First-principles data

## rhombohedral LaAlO3 (R-3c), Na_La defect, site fraction 1/8
hybrid DFT (HSE06) results
remark: doubtful: it includes the strain energy of another functional's geometry
energy of substitution: 10.19 eV